First-principles data

According to ωB97X-D3(BJ), the WO2Cl2 + GeH4 → WH(O)2Cl + GeH3Cl ligand-exchange transition state in the gas phase (singlet path) has a W-Cl distance (breaking bond) of 2.49 Å, a W-Cl Mayer bond order (breaking bond) of 0.58, a Ge-H distance (breaking bond) of 1.82 Å, a Ge-H Mayer bond order (breaking bond) of 0.38, a W-H distance (forming bond) of 1.79 Å and a W-H Mayer bond order (forming bond) of 0.50. At the ωB97X-D3(BJ) level, the ligand redistribution WO$_{2}$Cl$_{2}$(g) + SiF$_{4}$(g) → WO$_{2}$ClF(g) + SiClF$_{3}$(g) shows a W-Cl distance (reacting bond in the first reactant) of 2.25 Å, a W-Cl Mayer bond order (reacting bond in the first reactant) of 1.09, a Hirshfeld charge on the W in the first reactant of 0.78 e, a Si-F distance (reacting bond in the second reactant) of 1.57 Å, a Si-F Mayer bond order (reacting bond in the second reactant) of 1.20 and a Hirshfeld charge on the Si in the second reactant of 0.69 e.